* VRu3(10-10) surface (No. 194), 9.3 Å thin film: GGA-PBEsol DOS within ~0.2 eV of EF 1.165 states/eV per atom
* Ti2In2N(10-11) surface (No. 166), 8.1 Å thin film: r2SCAN meta-GGA DOS within ~0.2 eV of EF 0.585 states/eV per atom